Calculated properties

With PET-OMat-S (machine-learned potential), we obtain for CuInAsCl (I212121) (remark: without LO-TO splitting) a maximum zone-center phonon frequency (no LO-TO splitting) of 244 cm^-1.
With MACE-MPA-0 (machine-learned potential), we obtain for Ga2Al2P3Sb (Pm) a Θ_D (elastic) of 374.8 K.